Relaxed structures from a DFT study of these cases:
- tricarbonyl(trimethylenemethane)ruthenium adsorbed on a full inhibitor layer of 1-hexene (bound by BuCHCH2 → C6H11* + ½ H2; 4.4 per nm²) on bare Ru(0001)
- the reaction Ru(tmm)(CO)3 → Ru(tmm)(CO)2* + CO* (Ru(tmm)(CO)3 = tricarbonyl(trimethylenemethane)ruthenium) at a full inhibitor layer of 1-hexene (bound by BuCHCH2 → C6H11* + ½ H2; 4.4 per nm²) on bare Ru(0001)
- the reaction Ru(tmm)(CO)3 → C7H5O3Ru* + H* (by C-H scission; Ru(tmm)(CO)3 = tricarbonyl(trimethylenemethane)ruthenium) at a full inhibitor layer of 1-hexene (bound by BuCHCH2 → C6H11* + ½ H2; 4.4 per nm²) on bare Ru(0001)
- tricarbonyl(trimethylenemethane)ruthenium adsorbed on a full inhibitor layer of 1-hexene (bound by BuCHCH2 → C6H11* + ½ H2; 4.4 per nm²), less one molecule per cell, on bare Ru(0001)
- the reaction Ru(tmm)(CO)3 → C7H5O3Ru* + H* (by C-H scission; Ru(tmm)(CO)3 = tricarbonyl(trimethylenemethane)ruthenium) at a full inhibitor layer of 1-hexene (bound by BuCHCH2 → C6H11* + ½ H2; 4.4 per nm²), less one molecule per cell, on bare Ru(0001)
- the reaction Ru(tmm)(CO)3 → Ru(tmm)(CO)2* + CO* (Ru(tmm)(CO)3 = tricarbonyl(trimethylenemethane)ruthenium) at a full inhibitor layer of 1-hexene (bound by BuCHCH2 → C6H11* + ½ H2; 4.4 per nm²), less one molecule per cell, on bare Ru(0001)

They can include metastable forms and reference structures, such as a clean host or a free molecule. Learned potentials proposed many of the starting structures, and made any amorphous part.

A slab (C49H83O3Ru101), relaxed in r2SCAN+rVV10 with the first 50 atoms held:
236
Lattice="13.485 0 0 -6.7425 11.6784 0 0 0 30" pbc="T T F"
Ru 0 1.557 6
Ru 2.697 1.557 6
Ru 5.394 1.557 6
Ru 8.091 1.557 6
Ru 10.788 1.557 6
Ru -1.349 3.893 6
Ru 1.348 3.893 6
Ru 4.045 3.893 6
Ru 6.742 3.893 6
Ru 9.439 3.893 6
Ru -2.697 6.229 6
Ru 0 6.229 6
Ru 2.697 6.229 6
Ru 5.394 6.229 6
Ru 8.091 6.229 6
Ru -4.046 8.564 6
Ru -1.349 8.564 6
Ru 1.348 8.564 6
Ru 4.045 8.564 6
Ru 6.742 8.564 6
Ru -5.394 10.9 6
Ru -2.697 10.9 6
Ru 0 10.9 6
Ru 2.697 10.9 6
Ru 5.394 10.9 6
Ru 1.348 0.779 8.126
Ru 4.045 0.779 8.126
Ru 6.742 0.779 8.126
Ru 9.439 0.779 8.126
Ru 12.136 0.779 8.126
Ru 0 3.114 8.126
Ru 2.697 3.114 8.126
Ru 5.394 3.114 8.126
Ru 8.091 3.114 8.126
Ru 10.788 3.114 8.126
Ru -1.349 5.45 8.126
Ru 1.348 5.45 8.126
Ru 4.045 5.45 8.126
Ru 6.742 5.45 8.126
Ru 9.439 5.45 8.126
Ru -2.697 7.786 8.126
Ru 0 7.786 8.126
Ru 2.697 7.786 8.126
Ru 5.394 7.786 8.126
Ru 8.091 7.786 8.126
Ru -4.046 10.121 8.126
Ru -1.349 10.121 8.126
Ru 1.348 10.121 8.126
Ru 4.045 10.121 8.126
Ru 6.742 10.121 8.126
Ru 0.017 1.564 10.243
Ru 2.714 1.563 10.227
Ru 8.084 1.582 10.228
Ru 10.762 1.573 10.224
Ru -1.358 3.893 10.245
Ru 1.337 3.877 10.239
Ru -2.708 6.232 10.185
Ru 0.007 6.234 10.248
Ru 2.704 6.213 10.185
Ru -4.036 8.562 10.232
Ru 4.031 8.552 10.229
Ru -5.378 10.914 10.242
Ru -2.688 10.9 10.204
Ru 5.389 10.887 10.234
Ru 5.417 1.543 10.264
Ru 4.042 3.907 10.278
Ru 6.751 3.895 10.27
Ru 9.404 3.899 10.264
Ru 5.356 6.223 10.257
Ru 8.116 6.24 10.263
Ru -1.346 8.561 10.252
Ru 1.359 8.56 10.273
Ru 6.739 8.568 10.251
Ru 0.012 10.924 10.272
Ru 2.676 10.913 10.252
Ru 12.116 0.788 12.231
Ru 1.314 0.751 12.334
Ru 4.021 0.811 12.321
Ru -0.013 3.135 12.279
Ru 10.817 3.127 12.307
Ru 1.289 5.427 12.332
Ru -1.376 5.457 12.266
Ru 3.971 5.48 12.322
Ru 6.733 5.527 12.324
Ru -0.005 7.763 12.291
Ru 8.007 7.812 12.314
Ru -1.34 10.122 12.287
Ru 4.03 10.071 12.256
Ru 6.77 10.168 12.288
Ru 9.529 0.772 12.36
Ru 2.684 3.093 12.388
Ru 5.373 3.092 12.389
Ru 9.436 5.476 12.397
Ru 2.684 7.815 12.435
Ru 5.407 7.783 12.366
Ru -2.681 7.856 12.423
Ru -4.012 10.134 12.356
Ru 1.366 10.107 12.363
Ru 6.783 0.755 12.496
Ru 8.102 3.125 12.47
C 6.717 4.029 13.697
C 2.398 6.341 13.837
C -2.734 6.363 13.806
C 3.947 2.095 13.854
C 6.824 7.379 13.945
C 2.643 9.168 13.946
C -2.701 9.282 13.859
H 11.779 0.295 14.008
H 4.977 2.549 14.131
C -6.229 11.657 14.059
C 10.683 0.559 14.179
H -1.782 5.83 14.15
H 3.66 9.573 14.225
H -1.735 9.823 14.179
H 7.139 10.517 14.167
C 1.057 6.209 14.33
H 6.924 6.344 14.328
H 0.472 7.161 14.34
C 6.735 0.42 14.445
H -1.024 2.699 14.384
C 11.378 2.95 14.359
H 3.215 5.806 14.378
C 9.644 6.127 14.636
Ru 8.336 1.662 14.656
H 8.917 6.932 14.663
C 5.819 8.065 14.65
H 5.856 9.15 14.716
C -3.753 9.644 14.697
C 3.017 2.603 14.758
H -4.593 8.955 14.778
H 3.607 11.392 14.772
C 10.643 1.812 14.932
H 11.251 3.86 14.93
O 6.556 4.298 14.87
H 0.745 8.954 14.909
C 1.718 9.44 14.927
H 2.134 2.011 14.959
C 0.256 0.543 15.26
H 0.989 4.315 15.326
O -0.59 11.52 15.308
H 0.394 1.618 15.367
H 4.225 4.231 15.413
H -0.512 5.192 15.354
C 0.571 5.318 15.445
H 3.93 7.613 15.544
H 9.227 4.269 15.616
H 5.129 6.33 15.689
C 4.993 7.417 15.727
H -2.694 11.168 15.748
C 3.479 3.548 15.83
C -3.607 10.582 15.849
C 9.589 5.268 15.871
H -4.441 11.284 15.869
H 1.797 11.298 15.963
C 7.521 2.38 16.148
C 9.968 1.86 16.157
H 2.662 4.148 16.228
C 2.017 10.234 16.158
H 5.465 11.1 16.226
H -2.885 5.154 16.287
H 3.094 10.176 16.373
H -2.694 7.933 16.475
C 6.44 11.545 16.478
H 4.867 2.084 16.575
H 7.634 5.702 16.643
H 9.832 0.942 16.719
H 10.017 2.758 16.759
C 0.866 5.876 16.834
H -1.545 9.19 16.845
H 7.072 10.702 16.788
C 8.676 5.85 16.948
H 0.425 6.877 16.921
C 4.136 2.784 16.987
H 1.948 6.008 16.954
H 8.832 6.934 17.022
C 5.328 7.938 17.128
H 5.233 9.031 17.141
O 7.148 2.716 17.191
C -2.474 8.729 17.195
C -3.582 9.777 17.158
H 0.161 10.008 17.19
H 2.617 1.291 17.297
H 12.428 1.707 17.274
H -4.552 9.283 17.31
H 6.373 7.717 17.372
C 1.221 9.838 17.394
C 12.988 0.837 17.638
H 4.709 3.497 17.59
H 1.343 8.768 17.597
H 0.63 3.945 17.751
C 3.181 2.019 17.889
H -0.771 4.982 17.907
C 0.326 4.981 17.943
H 3.367 7.567 17.909
H 0.477 1.217 17.965
H -3.456 10.472 17.994
H 8.806 4.133 18.237
H 4.499 6.258 18.186
C 4.405 7.351 18.189
H 2.446 2.709 18.32
C 8.905 5.219 18.315
H 8.294 0.033 18.395
H 4.582 11.445 18.459
H 4.676 0.619 18.587
H 9.935 5.418 18.634
H -1.518 7.35 18.583
C -2.275 8.138 18.582
C 1.631 10.641 18.621
C 12.251 0.229 18.82
H 2.686 10.444 18.843
C 3.932 1.303 19.005
H -3.205 7.706 18.96
H 6.898 5.499 19.068
H 6.107 11.094 19.247
C 0.808 5.409 19.322
H -1.958 8.905 19.294
H 1.898 5.342 19.387
C 7.926 5.736 19.357
H 11.285 2.049 19.482
H 0.531 6.446 19.531
H 7.998 6.824 19.457
H 3.262 0.727 19.647
H 4.468 2.019 19.633
C 4.676 7.896 19.584
H 4.56 8.982 19.605
H -0.263 10.573 19.668
C 0.784 10.316 19.843
C 11.922 1.26 19.89
H 5.694 7.666 19.907
H 0.385 4.785 20.112
H 0.829 9.249 20.079
H -0.653 1.734 20.269
H 8.106 5.298 20.341
H 3.989 7.473 20.321
H 11.4 0.813 20.738
H 1.12 10.868 20.723

A slab (C49H83O3Ru101), relaxed in r2SCAN+rVV10 with the first 50 atoms held:
236
Lattice="13.485 0 0 -6.7425 11.6784 0 0 0 30" pbc="T T F"
Ru 0 1.557 6
Ru 2.697 1.557 6
Ru 5.394 1.557 6
Ru 8.091 1.557 6
Ru 10.788 1.557 6
Ru -1.349 3.893 6
Ru 1.348 3.893 6
Ru 4.045 3.893 6
Ru 6.742 3.893 6
Ru 9.439 3.893 6
Ru -2.697 6.229 6
Ru 0 6.229 6
Ru 2.697 6.229 6
Ru 5.394 6.229 6
Ru 8.091 6.229 6
Ru -4.046 8.564 6
Ru -1.349 8.564 6
Ru 1.348 8.564 6
Ru 4.045 8.564 6
Ru 6.742 8.564 6
Ru -5.394 10.9 6
Ru -2.697 10.9 6
Ru 0 10.9 6
Ru 2.697 10.9 6
Ru 5.394 10.9 6
Ru 1.348 0.779 8.126
Ru 4.045 0.779 8.126
Ru 6.742 0.779 8.126
Ru 9.439 0.779 8.126
Ru 12.136 0.779 8.126
Ru 0 3.114 8.126
Ru 2.697 3.114 8.126
Ru 5.394 3.114 8.126
Ru 8.091 3.114 8.126
Ru 10.788 3.114 8.126
Ru -1.349 5.45 8.126
Ru 1.348 5.45 8.126
Ru 4.045 5.45 8.126
Ru 6.742 5.45 8.126
Ru 9.439 5.45 8.126
Ru -2.697 7.786 8.126
Ru 0 7.786 8.126
Ru 2.697 7.786 8.126
Ru 5.394 7.786 8.126
Ru 8.091 7.786 8.126
Ru -4.046 10.121 8.126
Ru -1.349 10.121 8.126
Ru 1.348 10.121 8.126
Ru 4.045 10.121 8.126
Ru 6.742 10.121 8.126
Ru 5.405 1.539 10.229
Ru 2.716 1.559 10.227
Ru 8.088 1.577 10.224
Ru 10.767 1.564 10.241
Ru -1.357 3.891 10.249
Ru 1.342 3.883 10.245
Ru 9.424 3.907 10.243
Ru -2.706 6.232 10.187
Ru 0.01 6.227 10.249
Ru 2.696 6.217 10.163
Ru 8.116 6.241 10.244
Ru 4.03 8.543 10.238
Ru -4.035 8.554 10.237
Ru -5.378 10.912 10.237
Ru -2.689 10.897 10.202
Ru 5.386 10.892 10.237
Ru 0.006 1.56 10.25
Ru 4.037 3.906 10.284
Ru 6.737 3.897 10.28
Ru 5.363 6.228 10.275
Ru -1.345 8.56 10.253
Ru 1.36 8.56 10.272
Ru 6.742 8.56 10.253
Ru 0.011 10.922 10.26
Ru 2.675 10.916 10.257
Ru 1.31 0.759 12.322
Ru 4.01 0.808 12.31
Ru 12.121 0.791 12.271
Ru -0.003 3.132 12.279
Ru 10.812 3.129 12.315
Ru 8.09 3.157 12.325
Ru 1.304 5.422 12.348
Ru -1.373 5.454 12.268
Ru -0.001 7.751 12.291
Ru 8 7.81 12.322
Ru -1.339 10.126 12.285
Ru 4.03 10.07 12.261
Ru 6.768 10.16 12.279
Ru 6.765 0.767 12.443
Ru 9.513 0.771 12.365
Ru 2.671 3.068 12.378
Ru 5.404 3.098 12.378
Ru 4.009 5.441 12.403
Ru 6.765 5.452 12.351
Ru 9.417 5.462 12.4
Ru 2.677 7.813 12.443
Ru 5.416 7.808 12.369
Ru -2.676 7.864 12.428
Ru -4.01 10.126 12.351
Ru 1.363 10.108 12.363
C 5.349 4.712 13.727
C -2.74 6.362 13.8
C 3.921 2.004 13.928
C 2.347 6.381 13.883
C 2.647 9.192 13.935
C -2.698 9.305 13.869
C 6.831 7.418 13.984
C -6.319 11.653 14.004
H 11.61 0.329 14.112
H 7.154 10.504 14.117
C 10.527 0.598 14.244
H -1.809 5.807 14.159
H 3.658 9.619 14.216
H -1.728 9.856 14.171
H 4.934 2.356 14.262
C 0.992 6.215 14.319
H 0.364 7.148 14.294
C 6.691 0.531 14.401
C 11.251 2.972 14.409
H 6.968 6.398 14.39
Ru 8.141 1.937 14.541
H -1.168 2.685 14.459
H 3.139 5.908 14.489
C 9.626 6.186 14.629
H 8.936 7.02 14.633
H 5.848 9.216 14.642
C 5.826 8.13 14.661
C -3.743 9.686 14.708
H 1.977 1.971 14.783
C 2.943 2.459 14.795
H -4.583 9 14.81
H 3.372 11.455 14.812
O 5.502 4.699 14.914
H 0.753 8.943 14.88
C 1.711 9.456 14.909
C 10.45 1.869 14.959
H 11.135 3.897 14.956
C 0.125 0.491 15.221
O -0.574 11.632 15.303
H 0.196 1.568 15.369
H 1.041 4.391 15.443
H -0.534 5.128 15.351
C 0.53 5.356 15.472
H 3.91 7.8 15.54
H 9.157 4.36 15.627
H -2.689 11.238 15.729
H -4.43 11.443 15.693
H 5.036 6.476 15.753
C 4.959 7.561 15.752
C -3.635 10.701 15.802
C 7.207 2.745 15.908
C 9.523 5.357 15.878
C 3.274 3.242 16.035
H 2.974 4.293 15.953
C 9.691 1.97 16.134
H 1.569 11.241 16.06
H 4.353 3.263 16.172
C 1.97 10.228 16.164
H 5.279 11.196 16.233
H -2.967 5.232 16.327
H 3.051 10.321 16.327
H 6.83 10.417 16.443
C 6.351 11.401 16.396
H 7.545 5.84 16.585
H 9.431 1.061 16.667
H -2.592 8.282 16.747
H 9.771 2.853 16.752
C 0.725 6.046 16.819
H 0.326 7.065 16.757
O 6.683 3.122 16.87
C 8.583 5.96 16.92
H 1.799 6.152 17.016
H 8.762 7.04 17.003
H 1.538 2.66 17.185
C 5.264 8.072 17.163
H 5.011 9.134 17.245
H 0.284 9.397 17.205
H -4.724 9.496 17.239
C -3.768 10.035 17.178
H 2.909 1.578 17.346
C 2.63 2.637 17.277
H 6.336 7.988 17.381
H -1.686 9.63 17.408
C 1.335 9.624 17.412
C -2.628 9.079 17.501
H -0.681 1.452 17.636
C -0.251 0.445 17.73
H 1.818 8.672 17.656
H -1.034 5.338 17.827
H 3.413 7.268 17.884
H -3.808 10.817 17.946
H 0.809 0.583 17.964
H 0.345 4.27 17.982
C 0.052 5.325 17.981
H 8.658 4.225 18.188
H 4.792 6.238 18.175
C 4.464 7.283 18.195
C 8.757 5.31 18.287
H 2.825 4.425 18.447
H 0.878 11.49 18.363
C 3.059 3.359 18.547
H 4.15 3.298 18.637
H 9.778 5.499 18.642
C 1.425 10.57 18.602
H 4.757 11.221 18.609
H 2.472 10.864 18.751
C -2.751 8.478 18.893
C 5.809 11.388 18.872
H 6.733 5.542 19.007
H -3.7 7.948 19.005
H 6.254 10.392 18.978
H -1.95 7.768 19.104
C 7.748 5.808 19.31
C 0.392 5.956 19.325
H 0.13 7.017 19.335
H 7.789 6.897 19.408
H 1.463 5.885 19.53
C 4.561 7.844 19.605
H 4.158 8.86 19.649
H 1.309 2.878 19.735
H -2.72 9.257 19.66
C 2.397 2.797 19.796
H -0.163 9.661 19.761
H 2.64 1.738 19.922
H 5.598 7.886 19.945
C 0.882 9.955 19.883
H 12.184 1.447 20.114
H -0.138 5.471 20.147
C 12.636 0.456 20.195
H 1.448 9.06 20.156
H 7.926 5.379 20.298
H 4.002 7.234 20.318
H 0.191 0.592 20.502
H 2.72 3.322 20.697
H 0.937 10.653 20.72
H 5.378 11.596 20.993

A slab (C42H77Ru100), relaxed in r2SCAN+rVV10 with the first 50 atoms held:
219
Lattice="13.485 0 0 -6.7425 11.6784 0 0 0 27.5" pbc="T T F"
Ru 0 1.557 6
Ru 2.697 1.557 6
Ru 5.394 1.557 6
Ru 8.091 1.557 6
Ru 10.788 1.557 6
Ru -1.349 3.893 6
Ru 1.348 3.893 6
Ru 4.045 3.893 6
Ru 6.742 3.893 6
Ru 9.439 3.893 6
Ru -2.697 6.229 6
Ru 0 6.229 6
Ru 2.697 6.229 6
Ru 5.394 6.229 6
Ru 8.091 6.229 6
Ru -4.046 8.564 6
Ru -1.349 8.564 6
Ru 1.348 8.564 6
Ru 4.045 8.564 6
Ru 6.742 8.564 6
Ru -5.394 10.9 6
Ru -2.697 10.9 6
Ru 0 10.9 6
Ru 2.697 10.9 6
Ru 5.394 10.9 6
Ru 1.348 0.779 8.126
Ru 4.045 0.779 8.126
Ru 6.742 0.779 8.126
Ru 9.439 0.779 8.126
Ru 12.136 0.779 8.126
Ru 0 3.114 8.126
Ru 2.697 3.114 8.126
Ru 5.394 3.114 8.126
Ru 8.091 3.114 8.126
Ru 10.788 3.114 8.126
Ru -1.349 5.45 8.126
Ru 1.348 5.45 8.126
Ru 4.045 5.45 8.126
Ru 6.742 5.45 8.126
Ru 9.439 5.45 8.126
Ru -2.697 7.786 8.126
Ru 0 7.786 8.126
Ru 2.697 7.786 8.126
Ru 5.394 7.786 8.126
Ru 8.091 7.786 8.126
Ru -4.046 10.121 8.126
Ru -1.349 10.121 8.126
Ru 1.348 10.121 8.126
Ru 4.045 10.121 8.126
Ru 6.742 10.121 8.126
Ru 2.714 1.566 10.223
Ru 10.778 1.556 10.247
Ru -1.347 3.883 10.243
Ru 1.337 3.884 10.244
Ru -2.702 6.23 10.183
Ru 2.706 6.219 10.195
Ru -4.028 8.554 10.237
Ru 4.034 8.564 10.239
Ru -5.385 10.906 10.243
Ru -2.697 10.897 10.206
Ru -0.002 10.92 10.243
Ru 2.698 10.915 10.236
Ru 5.391 10.905 10.241
Ru 5.398 1.549 10.251
Ru -0.003 1.556 10.258
Ru 8.082 1.561 10.267
Ru 4.041 3.916 10.263
Ru 6.745 3.901 10.255
Ru 9.431 3.898 10.257
Ru 0.012 6.235 10.256
Ru 5.365 6.226 10.264
Ru 8.109 6.238 10.263
Ru -1.345 8.56 10.26
Ru 1.36 8.563 10.266
Ru 6.738 8.571 10.264
Ru 1.326 0.751 12.312
Ru 4.039 0.826 12.323
Ru 6.783 0.786 12.302
Ru 9.426 0.833 12.301
Ru -0.005 3.141 12.288
Ru 5.419 3.099 12.319
Ru 8.085 3.105 12.301
Ru 10.765 3.09 12.284
Ru -1.366 5.43 12.282
Ru 3.995 5.476 12.336
Ru 6.728 5.455 12.306
Ru -0.001 7.768 12.3
Ru 8.018 7.779 12.323
Ru 4.029 10.138 12.306
Ru -1.354 10.15 12.308
Ru 6.74 10.161 12.288
Ru 12.148 0.831 12.401
Ru 2.693 3.109 12.38
Ru 1.295 5.446 12.358
Ru 9.425 5.442 12.375
Ru 5.417 7.797 12.37
Ru -4.038 10.113 12.365
Ru 1.328 10.161 12.381
Ru -2.686 7.836 12.472
Ru 2.704 7.857 12.455
C 4.058 2.172 13.823
C -2.71 6.264 13.771
C 2.652 9.324 13.849
C 0.157 0.293 13.899
C 2.424 6.387 13.854
C 6.829 7.17 13.87
C -2.726 9.307 13.856
H 5.083 2.678 14.113
H -1.718 5.695 14.065
H 6.809 6.075 14.215
H -1.754 9.893 14.152
H 3.618 9.88 14.182
H 0.488 7.191 14.344
H 3.247 5.844 14.38
C 1.088 6.247 14.357
H 6.863 10.963 14.383
C -0.698 1.255 14.503
H -0.331 2.295 14.531
C 9.708 5.794 14.575
C 5.923 7.956 14.612
C -3.812 9.744 14.637
C 1.529 9.753 14.589
C 3.095 2.64 14.721
H 7.984 3.72 14.729
H 6.153 9.017 14.705
H -4.594 9.014 14.846
H 0.754 9.014 14.791
H 2.209 2.028 14.882
H 8.977 6.539 14.886
H 10.46 3.842 15.064
H -2.923 11.56 15.322
H 1.04 4.392 15.442
H -0.469 5.258 15.43
H 2.305 11.594 15.369
C 9.783 4.599 15.488
C 0.615 5.396 15.512
H 4.041 7.807 15.631
C -3.694 10.851 15.644
H 4.82 11.567 15.597
C 11.943 0.913 15.7
H 11.069 1.571 15.748
H 6.579 1.912 15.741
H 4.504 3.894 15.723
C 8.403 4.001 15.712
H 5.024 6.347 15.701
C 5.071 7.443 15.736
C 1.607 10.801 15.66
H -4.633 11.414 15.683
H 0.627 11.274 15.778
C 3.482 3.526 15.873
H 2.851 4.412 15.957
H 7.731 4.781 16.099
H 9.001 2.009 16.222
H 10.208 4.902 16.459
H -1.935 8.806 16.454
C 8.346 2.789 16.623
C 6.922 2.262 16.722
H -1.234 10.383 16.764
H 0.149 0.387 16.928
C 0.911 6.027 16.874
H 0.438 7.018 16.917
H 3.108 9.902 16.921
C 12.754 1.04 16.992
H 6.245 3.056 17.045
H 1.99 6.204 16.977
C 2.038 10.147 16.981
C -3.361 10.314 17.042
H 4.042 1.868 17.14
H -0.346 2.065 17.076
C 5.629 7.903 17.085
H 5.711 9 17.08
H 1.52 9.185 17.086
C -1.982 9.668 17.13
C 3.379 2.74 17.184
H 6.652 7.524 17.203
H 2.36 2.34 17.272
H 6.83 1.435 17.427
H -4.126 9.589 17.35
H 8.733 3.045 17.618
H -3.416 11.144 17.758
H -0.668 5.017 17.925
H 0.87 4.181 17.971
C 0.412 5.175 18.035
H 8.979 0.289 18.117
H 3.762 7.864 18.148
H 4.812 11.354 18.13
C 11.954 0.691 18.238
C 1.765 10.985 18.222
H 11.084 1.355 18.306
H 4.684 6.378 18.266
C 4.778 7.469 18.271
H 0.687 11.166 18.29
C 3.698 3.572 18.419
H 4.747 3.884 18.391
H 3.108 4.493 18.391
C -1.625 9.231 18.543
H -0.623 8.797 18.586
H -2.33 8.482 18.913
H -1.648 10.077 19.236
C 0.708 5.794 19.394
H 0.166 0.128 19.465
C 12.78 0.787 19.513
H 1.78 5.974 19.519
H 0.201 6.755 19.504
H 3.325 10.145 19.475
C 2.245 10.308 19.498
C 5.356 7.933 19.6
H 5.461 9.022 19.623
H 1.771 9.331 19.625
H -0.338 1.806 19.663
C 3.415 2.819 19.711
H 4.006 1.902 19.768
H 2.361 2.533 19.769
H 6.349 7.507 19.765
H 0.381 5.15 20.211
H 12.198 0.509 20.394
H 4.722 7.643 20.441
H 2.018 10.907 20.382
H 3.647 3.421 20.591

A slab (C42H77Ru100), relaxed in r2SCAN+rVV10 with the first 50 atoms held:
219
Lattice="13.485 0 0 -6.7425 11.6784 0 0 0 27.5" pbc="T T F"
Ru 0 1.557 6
Ru 2.697 1.557 6
Ru 5.394 1.557 6
Ru 8.091 1.557 6
Ru 10.788 1.557 6
Ru -1.349 3.893 6
Ru 1.348 3.893 6
Ru 4.045 3.893 6
Ru 6.742 3.893 6
Ru 9.439 3.893 6
Ru -2.697 6.229 6
Ru 0 6.229 6
Ru 2.697 6.229 6
Ru 5.394 6.229 6
Ru 8.091 6.229 6
Ru -4.046 8.564 6
Ru -1.349 8.564 6
Ru 1.348 8.564 6
Ru 4.045 8.564 6
Ru 6.742 8.564 6
Ru -5.394 10.9 6
Ru -2.697 10.9 6
Ru 0 10.9 6
Ru 2.697 10.9 6
Ru 5.394 10.9 6
Ru 1.348 0.779 8.126
Ru 4.045 0.779 8.126
Ru 6.742 0.779 8.126
Ru 9.439 0.779 8.126
Ru 12.136 0.779 8.126
Ru 0 3.114 8.126
Ru 2.697 3.114 8.126
Ru 5.394 3.114 8.126
Ru 8.091 3.114 8.126
Ru 10.788 3.114 8.126
Ru -1.349 5.45 8.126
Ru 1.348 5.45 8.126
Ru 4.045 5.45 8.126
Ru 6.742 5.45 8.126
Ru 9.439 5.45 8.126
Ru -2.697 7.786 8.126
Ru 0 7.786 8.126
Ru 2.697 7.786 8.126
Ru 5.394 7.786 8.126
Ru 8.091 7.786 8.126
Ru -4.046 10.121 8.126
Ru -1.349 10.121 8.126
Ru 1.348 10.121 8.126
Ru 4.045 10.121 8.126
Ru 6.742 10.121 8.126
Ru 2.71 1.551 10.217
Ru 5.393 1.576 10.242
Ru -1.345 3.879 10.244
Ru 6.749 3.894 10.22
Ru 9.44 3.897 10.25
Ru -2.696 6.226 10.182
Ru 2.701 6.224 10.191
Ru -4.028 8.56 10.245
Ru 4.032 8.559 10.247
Ru -5.384 10.904 10.248
Ru 2.701 10.914 10.231
Ru -0.003 1.551 10.265
Ru 8.08 1.55 10.273
Ru 10.775 1.553 10.253
Ru 1.337 3.887 10.256
Ru 4.047 3.908 10.251
Ru 0.017 6.231 10.262
Ru 5.378 6.227 10.254
Ru 8.116 6.237 10.258
Ru -1.353 8.56 10.256
Ru 1.358 8.561 10.26
Ru 6.738 8.567 10.261
Ru -2.705 10.905 10.254
Ru -0.013 10.925 10.27
Ru 5.388 10.902 10.253
Ru 1.312 0.763 12.339
Ru 6.735 0.802 12.332
Ru 9.414 0.824 12.3
Ru 0.001 3.141 12.291
Ru 2.659 3.063 12.296
Ru 8.109 3.113 12.286
Ru 10.761 3.075 12.288
Ru 5.409 3.177 12.323
Ru -1.337 5.415 12.297
Ru 4.021 5.443 12.325
Ru 6.739 5.425 12.31
Ru -0.007 7.783 12.285
Ru 8.019 7.764 12.322
Ru -1.361 10.107 12.31
Ru 4.019 10.133 12.311
Ru 6.743 10.143 12.299
Ru 4.014 0.802 12.365
Ru 12.128 0.81 12.396
Ru 1.31 5.438 12.364
Ru 9.437 5.418 12.362
Ru -2.678 7.821 12.449
Ru 5.422 7.796 12.371
Ru -4.033 10.078 12.379
Ru 1.324 10.14 12.365
Ru 2.695 7.863 12.452
C -2.682 6.226 13.744
C 2.596 6.327 13.768
C 6.826 7.097 13.849
C 0.12 0.167 13.861
C 5.154 1.901 13.857
C 2.6 9.303 13.872
C -2.781 9.198 13.978
H -1.633 5.724 14.058
H 3.537 5.755 14.151
H 6.804 5.986 14.182
H 3.543 9.863 14.22
H 6.856 10.761 14.225
C 3.797 1.782 14.3
H 3.173 2.725 14.253
H -1.883 9.754 14.378
H 5.924 1.393 14.473
C 9.776 5.639 14.539
C 1.425 6.001 14.506
C 12.704 0.969 14.601
H 0.711 6.82 14.649
C 5.939 7.864 14.631
H -4.656 8.483 14.629
C 1.429 9.721 14.555
H -0.513 2.021 14.733
H 0.673 8.955 14.735
H 6.184 8.916 14.765
H 10.785 3.779 14.87
H 9.003 6.298 14.927
C -3.842 9.168 14.861
H 2.24 11.534 15.324
H 2.507 0.434 15.352
C 10.044 4.418 15.38
H 0.492 11.437 15.417
C 3.436 0.984 15.525
H 9.131 3.815 15.457
C 1.411 10.852 15.547
H 4.772 11.089 15.463
H 4.231 0.243 15.65
H 0.528 4.354 15.567
H 2.286 4.384 15.593
C 1.397 5.022 15.646
H 4.932 6.242 15.607
C 11.884 0.408 15.728
C 5.092 7.317 15.742
H 4.102 7.792 15.723
H 11.003 1.037 15.9
C -3.853 9.614 16.283
H -4.779 10.157 16.511
H -3.019 10.277 16.508
H 2.405 2.441 16.725
H -2.073 5.441 16.699
C 3.305 1.82 16.799
C 10.553 4.762 16.781
H 0.012 8.787 16.806
H 6.809 11.303 16.837
H 4.156 2.51 16.879
H 8.927 7.677 16.933
C 12.715 0.315 17.011
C 1.35 5.759 16.988
H 2.127 6.534 17
H -2.819 7.871 17.014
C 1.475 10.362 16.998
H -1.686 3.046 17.056
H 0.392 6.289 17.073
C 5.743 7.566 17.106
H 2.332 9.686 17.118
H -0.309 1.289 17.224
H 6.671 6.984 17.172
C -3.768 8.388 17.2
H 6.04 8.621 17.184
H 9.778 5.315 17.325
H -0.651 10.333 17.297
C 0.2 9.655 17.446
H 10.139 2.801 17.555
C 10.961 3.527 17.572
H 1.661 11.218 17.659
H 2.394 0.251 17.954
H 4.733 10.553 18.019
H 4.134 0.349 18.128
C 3.224 0.959 18.056
H 0.792 4.027 18.128
H 2.512 4.347 18.1
C 1.535 4.834 18.181
H 4.494 6.173 18.167
H 3.927 7.83 18.216
C 5.179 11.533 18.226
C 4.831 7.211 18.273
H 11.083 0.541 18.39
C -3.885 8.747 18.675
H -4.854 9.23 18.85
C 0.255 9.208 18.899
H -3.123 9.493 18.93
C -2.139 3.837 19.011
H -1.345 4.586 19.05
H 1.096 8.53 19.064
H -0.656 8.682 19.196
C 3.045 1.758 19.34
H 2.098 2.301 19.334
H 8.975 6.784 19.347
H 6.877 10.768 19.336
H -2.772 7.05 19.44
H 3.845 2.492 19.466
H 11.703 2.947 19.534
C 1.434 5.547 19.52
C 6.042 11.46 19.478
H 10.494 4.234 19.568
H 0.466 6.043 19.634
H 2.207 6.314 19.611
C 5.503 7.403 19.625
C -3.745 7.53 19.578
H 0.382 10.062 19.569
H -0.273 0.759 19.715
H 6.382 6.761 19.719
H 5.836 8.437 19.752
H 3.048 1.105 20.215
H 5.474 11.122 20.347
H 1.553 4.852 20.355
H 4.828 7.166 20.45
H -3.844 7.793 20.633
